Task: estimate the HISS result for an O-vacancy–F complex near the SiO₂/Si₀.₇₅Ge₀.₂₅(001) interface (Si₀.₇₅Ge₀.₂₅ strained to Si) (0.4 Å into the amorphous SiO2 from interface 1) (remark: one site in one model; shallow levels aren't counted; its depth differs with its charge).
Answer: stable defect charge at EF − EV = 0, with EV that of Si₀.₇₅Ge₀.₂₅ 1 e and equilibrium charge state with EF at the conduction band edge of Si₀.₇₅Ge₀.₂₅ 0.00 e